Simulation summary

BaAl2ZrS6 in I-42m
functional: PBE
volume per atom: 20.2 A^3/atom

Cs2LiGaI6 in P4/mmm
functional: LDA
N(E) within ~0.2 eV of EF: 0.247 states/eV per atom

trigonal TiCrN₂ in P3m1, +1.5% strain applied along the [0001] axis
functional: PBE
net magnetization: 0.55 μ_B/atom

Lu3Mn2CoSn6 in Cmmm
functional: PBE
ΔHf: -0.32 eV atom⁻¹